amorphous mixed oxide of indium, gallium and zinc in the atomic proportions 10:1:1, In atom (bonded to 5 O; 3.83 Å from the defect) at an O vacancy (charge +2; the missing O was bonded to 2 In and 1 Ga; nearest metals In at 2.0 Å, In at 2.2 Å, Ga at 2.3 Å, In at 3.6 Å and Zn at 3.8 Å) by DFT-r2SCAN (remark: not checked against measurements; a learned potential made the glass; includes a lasting rearrangement of the glass; without the cell's charged background, about 0.2 eV higher per unit of positive charge; with the core hole its sign may differ) → initial-state In 1s binding-energy shift (relative to its element's mean in the defect-free film) 0.33 eV, initial-state In 1s binding-energy shift (relative to the same atom without the defect) 0.13 eV
gas-phase reaction NbCl3 → NbCl2 + Cl by rev-vdW-DF2//PBE0-D3(BJ) (remark: not checked against measurements) → reaction enthalpy at 298 K 436.1 kJ/mol
CH₂NHC on the (111) surface of iridium by optB88-vdW//rev-vdW-DF2 (remark: the same calculation in rev-vdW-DF2 missed its lab check) → formation energy (against CH4(g), NH3(g) and H2(g)) 2.14 eV
m-HfO₂(-111) with surface chlorine in both bridging (6.9 nm⁻²) and terminal (2.3 nm⁻²) positions, MoCl5 adsorbed, 1.31 nm² periodic slab, gas held at 10 Pa by transition-state theory on HSE06-D3(BJ)//r2SCAN+rVV10 (remark: not checked against measurements; includes the strain of a crowded layer) → log10 of the equilibrium fractional coverage by the intact molecule, ignoring reactions (250 °C) -6.2
homogeneous gas reaction in which BCl₃ and SiH₄ swap ligands to yield BHCl₂ and SiH₃Cl by ωB97X-D3(BJ) → activation entropy at 298 K and 1 bar (from separated reactants, singlet path) -134.4 J/(mol K), zero-point contribution to the activation enthalpy (from separated reactants, singlet path) 11.3 kJ/mol
Al₇BN₈ (space group Cm), As-for-Al substitution (AsAl), atomically ordered alloy, substitution at the 4b Wyckoff site, 4 neighbouring N atoms, average site–N distance 1.90 Å by r2SCAN with HSE06 band edges (remark: the host's gap may be too narrow) → transition level above valence band (+2/0) 3.17 eV, transition level below conduction band (+2/0) 1.92 eV, transition level above valence band (0/-2) 4.30 eV, transition level below conduction band (0/-2) 0.78 eV
Si(nPr)Cl3 adsorbed on Si(100)-(2×1), with one H on each dimer atom, coverage 0.85 per nm², intact by r2SCAN+rVV10 (remark: not checked against measurements) → adsorption energy (negative if bound) -0.40 eV
amorphous Si3N4 with 4.3 NH2 and 4.3 NH per nm², reaction C2H2N3* + H2 → triazole + H* at a full inhibitor layer of 1,2,4-triazole (bound by triazole + NH2* → C2H2N3* + NH3; 3.4 per nm²), 1.16 nm² cell, gas at 10 Pa by transition-state theory on rev-vdW-DF2//r2SCAN+rVV10 (remark: r2SCAN+rVV10 missed its lab check on layers' densities and losses; its edge-sharing tetrahedra may be unusually reactive; one patch of a glass that a learned potential made; the slab has a lower form) → Arrhenius activation energy of the reaction from the adsorbed state (250 °C) 2.77 eV, log10 of the rate constant of the reaction from the adsorbed state in s⁻¹ (250 °C) -13.7, log10 of the reaction probability per collision (250 °C) -27.2
gas-phase dissociative ionization e⁻ + SnMe3(NEt2) → SnMe2(NEt2) + CH3⁺ + 2 e⁻ by r2SCAN-D4//ωB97X-D3(BJ) (remark: not checked against measurements) → thermochemical threshold energy at 0 K 12.63 eV
bilayer of α-In2Se3-type Ga2S3 (fourfold side up) on α-In2Se3-type Ga2S3 (fourfold side down) sliding from AbBcA BaCcB to AbBcA CbAaC stacking, atomic planes listed from the bottom, A/B/C for anions and a/b/c for cations by rev-vdW-DF2 (remark: not checked against measurements; sensitive to the choice of valence shells) → interlayer binding energy 16.99 meV/Å², peak interlayer shear stress 333 MPa
the reaction Al(acac)I2* → AlI2* + acac* on Al/Co-terminated CoAl(110), acac: acetylacetonate by harmonic transition-state theory on optB88-vdW//rev-vdW-DF2 (remark: the same calculation in rev-vdW-DF2 missed its lab check on barriers; an adsorbate has partly split; the program warned about an electronic state; the barrier may be far too high, as the path may not begin at the reactant's lowest pose) → log10 of the forward rate constant in s⁻¹ (200 °C) -4.3, log10 of the forward rate constant in s⁻¹ (300 °C) -1.6, log10 of the forward rate constant in s⁻¹ (400 °C) 0.3
formation of CH₃COOH and GeH(OH)(SiH₃)₂ from CH₃C(O)OOH and GeH₂(SiH₃)₂ in aqueous solution, 1 mol dm⁻³ in pure water, undissociated forms, no explicit solvent by DLPNO-CCSD(T)/CBS//B3LYP-D4 plus ωB97M-V/SMD solvation (remark: checked against only a few measurements) → Gibbs energy of reaction at 25 °C -355.4 kJ/mol
OH-terminated α-cristobalite SiO₂(101), 4.9 single SiOH/nm², reaction O-SiMe3* + ZrCl4 → O-ZrCl3* + SiMe3Cl (inhibitor's displacement; following O-H* + SiMe3(NMe2) → O-SiMe3* + HNMe2; the grafted Si is bonded to one O of the surface), slab model with a 1.63 nm² lateral cell by r2SCAN+rVV10 (remark: not checked against measurements) → adsorption energy before reaction (negative if bound) -1.09 eV, reaction energy (from the separated reactants to the separated products) -0.32 eV, reaction energy (from the separated reactants to the adsorbed products, before desorption) -0.80 eV, desorption energy of the gaseous product 0.47 eV
amorphous mixed oxide of indium, gallium and zinc in the atomic proportions 1:1:2, O atom (bonded to 1 In, 1 Ga and 1 Zn; to 2 In, 1 Ga and 1 Zn without the defect; 2.43 Å from the defect) at an O vacancy holding one H (charge -1; as H on metal; the missing O was bonded to 1 In, 1 Ga and 2 Zn; nearest metals In at 1.7 Å, In at 2.1 Å, Zn at 2.2 Å, Ga at 2.7 Å and Zn at 3.2 Å) by LAK on r2SCAN geometries (remark: such values missed their lab check; a learned potential made the glass; metals trap two of the electrons, and in HSE06 such forms are almost never as stable as charge +1; includes a lasting rearrangement of the glass) → quadrupole coupling C_Q of ¹⁷O 4.30 MHz
diamond-cubic Ge (space group Fd-3m), interstitial Cr by DFT-r2SCAN (remark: a lower state may be missing) → unpaired electrons (charge +1) 5, local moment on the Cr atom (charge +1, in its PAW sphere) 3.56 μB
oxygen vacancy in amorphous In–Ga–Zn–O (In:Ga:Zn = 1:4:1), 174-atom supercell, sample 1, EF at the CBM, referenced to ½O₂ by HISS (remark: a learned potential made the glass; not checked against measurements; corrected for the glass's own relaxation) → formation energy at the most stable site (charge 0) 3.01 eV
pristine Ru(0001), reaction MoF6 → MoF5* + F*, 1.01 nm² periodic slab, gas held at 10 Pa by transition-state theory on optB88-vdW//r2SCAN+rVV10 (remark: r2SCAN+rVV10 missed its lab check on sticking probabilities) → Arrhenius activation energy of the reaction from the adsorbed state (250 °C) 0.03 eV, log10 of the rate constant of the reaction from the adsorbed state in s⁻¹ (250 °C) 12.4, log10 of the reverse rate constant in s⁻¹ (250 °C) 6.4, log10 of the reaction probability per collision (250 °C) 0.0
hydrogenated amorphous silicon nitride (SiN:H) with 20% H (modelled as Si44N62H26), reaction Si-H + H2O → Si-OH + H2 of one molecule with one Si-H bond, at one 1.48 Å bond picked as typical, with the attacked Si bonded to H at 1.48, N at 1.74, N at 1.75 and N at 1.78 Å, and the leaving H to 1 Si by rev-vdW-DF2 on r2SCAN+rVV10 geometries (remark: not checked against measurements; the glass is a bond-switching model) → energy of the molecule beside the bond before it reacts (relative to the free gas and the empty glass) -0.65 eV
a-InGaZnO₄ (low density, 4.75 g/cc), O atom (bonded to 3 In; 3.45 Å from the defect) at interstitial H (charge -1; as H on metal; nearest metals Ga at 1.6 Å, In at 2.2 Å, Zn at 3.5 Å, Zn at 3.8 Å and In at 4.0 Å) by DFT-r2SCAN (remark: not checked against measurements; a learned potential made the glass; usually not the lowest form at this charge; without the cell's charged background, about 0.2 eV higher per unit of positive charge; with the core hole its sign may differ) → initial-state O 1s binding-energy shift (relative to its element's mean in the defect-free film) -0.37 eV, initial-state O 1s binding-energy shift (relative to the same atom without the defect) 0.08 eV
reaction SiCH3* + H* → CH4* + Si* on Si-terminated TiSi(210) (axes b < c < a) by optB88-vdW//rev-vdW-DF2 (remark: the same calculation in rev-vdW-DF2 missed its lab check; a lower path, on which other bonds change too, may exist) → activation barrier from the separately adsorbed reactants 2.11 eV
amorphous In-Zn oxide (In:Zn = 1:1), O atom (bonded to 3 In; to 3 In and 1 Zn without the defect; 2.95 Å from the defect) at an O vacancy holding two H (charge 0; as two H on metals; the missing O was bonded to 2 In and 1 Zn; nearest metals Zn at 1.9 Å, In at 2.0 Å, In at 2.1 Å, In at 3.1 Å and In at 3.4 Å) by DFT-r2SCAN (remark: not checked against measurements; a learned potential made the glass; includes a lasting rearrangement of the glass; with the core hole its sign may differ) → initial-state O 1s binding-energy shift (relative to its element's mean in the defect-free film) -0.17 eV, initial-state O 1s binding-energy shift (relative to the same atom without the defect) -0.28 eV
H₃PO₄-mediated Ga–Sb bond scission in the GaSb model cluster Ga(OH)₂(H₂O)-SbH₂ in water, extra explicit waters: 3, etchant: 1 M, path: new group binds to the metal first by r2SCAN-D4/SMD//B3LYP-D4 (remark: this method missed its lab check; the metal has fewer neighbors than in many solids, so may react far more easily than its film; the metal may hold too few waters; ωB97M-V's barriers on metals are below measured ones) → Gibbs energy barrier at 25 °C (largest rise from the reactants or any minimum reached first) 78.8 kJ/mol, log10 of the Eyring rate per bond in s⁻¹ (25 °C, 1 mol/L of etchant) -1.0
pristine (010) facet of Pnma NiSi (smallest lattice constant b), O atom (in OH; bonded to H, and to Si of the surface) of reacted CF3COOH (split into OH (on Si) and C2F3O (on Ni and Si)), surface coverage 0.89 nm⁻² by r2SCAN ΔSCF on r2SCAN+rVV10 geometries (remark: its lab check passed, but had no case like this; the thin slab distorts; the surface is metastable, as it has a lower form; other products may be lower) → core-level O 1s binding energy (from the Fermi level, calibrated to one measured line) 531.27 eV
Cl substituting for Si at the Σ5 (210)[001] symmetric tilt grain boundary in fluorite NiSi2, one solute atom per 1.30 nm² by DFT-PBEsol (remark: not checked against measurements) → segregation energy from a substitutional site in bulk NiSi2 (negative if bound) (most stable site) -1.62 eV
amorphous mixed oxide of indium, gallium and zinc in the atomic proportions 1:3:6, Ga atom (neighbours O at 1.80, 1.81 and 1.87 Å; H at 1.65 Å; nearest metal Zn at 2.64 Å; 1.65 Å from the defect) at an O vacancy holding one H (charge +1; as H on metal; the missing O was bonded to 2 Ga and 2 Zn; nearest metals Ga at 1.9 Å, Zn at 2.1 Å, Zn at 2.5 Å, Ga at 3.0 Å and Zn at 3.1 Å) by LAK on r2SCAN geometries (remark: such values missed their lab check; a learned potential made the glass) → quadrupole coupling C_Q of ⁷¹Ga 15.4 MHz, field-gradient asymmetry η 0.43
rock-salt magnesium monoxide, C-for-O substitution (CO), q = +4, C displaced from the lattice site on relaxation, similar to a vacancy–interstitial complex by DFT-r2SCAN → on-site force constant of C (softest direction) 24.3 eV/Å², on-site force constant of C (intermediate direction) 24.3 eV/Å², on-site force constant of C (stiffest direction) 32.0 eV/Å²
gas-phase dissociative ionization e⁻ + Ti(NEtMe)3 → Ti(NEtMe)2⁺ (rearranged) + NEtMe + 2 e⁻ by ωB97M-V//ωB97X-D3(BJ) (remark: not checked against measurements) → thermochemical threshold energy at 0 K 8.74 eV
Si–C scission (cluster: Si(OH)₂F-CH₃, model for: low-k SiCOH, etchant: aq. F⁻), explicit solvation by 3 further H2O, 1 mol dm⁻³ etchant, by an associative mechanism by PBE0-D3(BJ)/SMD//B3LYP-D4 (remark: this method missed its lab check) → Gibbs energy of the reactant complex relative to the separated reactants (25 °C) 12.8 kJ/mol, Gibbs energy of the first transition state relative to the separated reactants (Si-F forms, 25 °C) 42.4 kJ/mol, Gibbs energy of the intermediate relative to the separated reactants (adduct, 25 °C) 26.8 kJ/mol, Gibbs energy of the second transition state relative to the separated reactants (Si-C breaks and 2 H transfers, 25 °C) 169.2 kJ/mol, Gibbs energy of the product complex relative to the separated reactants (25 °C) -69.8 kJ/mol
Nb₅Ga₃ (space group I4/mcm), structure optimized with r2SCAN by DFT-r2SCAN → ballistic conductance per area (across the (001) plane) 0.441 ×10¹⁵ S/m², ballistic conductance per area (across the (100) plane) 0.254 ×10¹⁵ S/m², ballistic conductance per area (across the (110) plane) 0.255 ×10¹⁵ S/m², ballistic conductance per area (across the (101) plane) 0.426 ×10¹⁵ S/m², ballistic conductance per area (across the (111) plane) 0.411 ×10¹⁵ S/m²
Mo (space group Im-3m), H migration by the interstitial mechanism, path: the lowest for long-range travel by RPBE (remark: the same calculation in PBEsol missed its lab check) → lowest principal value of the saddle's elastic dipole less the ground state's orientation average (positive if it expands the crystal) -2.2 eV, middle principal value of the saddle's elastic dipole less the ground state's orientation average (positive if it expands the crystal) 0.0 eV, highest principal value of the saddle's elastic dipole less the ground state's orientation average (positive if it expands the crystal) 2.7 eV
near-interfacial O vacancy in the Al₂O₃/In₀.₅Ga₀.₅As(001) heterostructure (As-terminated substrate), 2.8 Å into the amorphous Al2O3 from interface 1, the upper As-terminated (001) face of In0.5Ga0.5As against Al2O3, at a site bonded to 3 Al by DFT-r2SCAN (remark: one site in one model; shallow levels aren't counted) → stable charge across the gap of In0.5Ga0.5As 0.00 e
phosphosilicate glass (PSG) with P:Si = 1:8 (Si₃₂P₄O₇₄ model), reaction Si-O + NH3 → Si-NH2 + H-O of one molecule with one Si-O bond, one representative site, d(Si–O) = 1.6 Å, ∠Si–O–Si = 161°, attacked Si bound to 4 O, leaving O to 2 Si by PBE0-D3(BJ) on r2SCAN+rVV10 geometries (remark: the same calculation in r2SCAN+rVV10 missed its lab check on reaction energies; the glass is a bond-switching model; other bonds change too; the attacked bond doesn't fully break) → reaction energy (from the free gas and the empty glass, negative if favourable) 0.72 eV